Calculated properties

Calculations on NaSrLaZn₃O₆ in No. 33 with r2SCAN meta-GGA yield a net spin moment of 0.0 Bohr magnetons per atom.

With r2SCAN+rVV10, we obtain for Cu₂HgSnTe₃S in No. 8 a net spin moment of 0.0 Bohr magnetons per atom.

With r2SCAN+U, we obtain for CuZnTiO4 in Imma a net spin moment of 0.0 Bohr magnetons per atom.

Calculations on MgCoB₄ in No. 65 with DFT-LDA yield a net spin moment of 0.0 Bohr magnetons per atom.

With rev-vdW-DF2, we obtain for PdO₂ in No. 62 a net spin moment of 0.0 Bohr magnetons per atom.

With r2SCAN meta-GGA, we obtain for antiperovskite Mg₃BiN a net spin moment of 0.0 Bohr magnetons per atom.

With HSE06 hybrid DFT, we obtain for wurtzite GaSb a net spin moment of 0.0 Bohr magnetons per atom.

Calculations on HfSnSe₄ in No. 13 with r2SCAN+rVV10 yield a net spin moment of 0.0 Bohr magnetons per atom.

Calculations on GaI in No. 63 with rev-vdW-DF2 yield a net spin moment of 0.0 Bohr magnetons per atom.

Calculations on Ru₄ZnSi₃ in No. 166 with r2SCAN meta-GGA yield a net spin moment of 0.0 Bohr magnetons per atom.

With r2SCAN+rVV10, we obtain for (NO₂)MoOF₅ in No. 8 a net spin moment of 0.0 Bohr magnetons per atom.

Calculations on ordered Ba₀.₅Sr₀.₅YAlTiO₆ in No. 8 with r2SCAN meta-GGA yield a net spin moment of 0.0 Bohr magnetons per atom.

With r2SCAN meta-GGA, we obtain for Mo3Si in I-42m a net spin moment of 0.0 Bohr magnetons per atom.

Calculations on SrHg3Ti4O12 in R3 with r2SCAN meta-GGA yield a net spin moment of 0.0 Bohr magnetons per atom.

With r2SCAN+rVV10, we obtain for Tb₂MnVO₈ in No. 119 (remark: 4f moments left out; the magnetic order is undecided) a net spin moment of 0.2 Bohr magnetons per atom.

With rev-vdW-DF2, we obtain for CaZr2O2N2 in Pnma a net spin moment of 0.0 Bohr magnetons per atom.

With r2SCAN meta-GGA, we obtain for Mg₂W₃O₈ in No. 198 a net spin moment of 0.0 Bohr magnetons per atom.

Calculations on AlHf₂TaO₈ in No. 121 with GGA-PBEsol yield a net spin moment of 0.0 Bohr magnetons per atom.

With r2SCAN+rVV10, we obtain for Sm3Ni6Sb5 in P21/m (remark: 4f moments left out) a net spin moment of 0.0 Bohr magnetons per atom.

Calculations on Fe₃Zn in No. 225 with r2SCAN meta-GGA yield a net spin moment of 2.0 Bohr magnetons per atom.

With HSE06 hybrid DFT, we obtain for BiInO3 in R3c a net spin moment of 0.0 Bohr magnetons per atom.

With r2SCAN+rVV10, we obtain for monazite-type NdAsO₄ (remark: 4f moments left out) a net spin moment of 0.0 Bohr magnetons per atom.

With r2SCAN0, we obtain for Rb₃ReO₅ in No. 4 a net spin moment of 0.0 Bohr magnetons per atom.

With r2SCAN meta-GGA, we obtain for MnTiSe₂ in No. 187 a net spin moment of 0.0 Bohr magnetons per atom.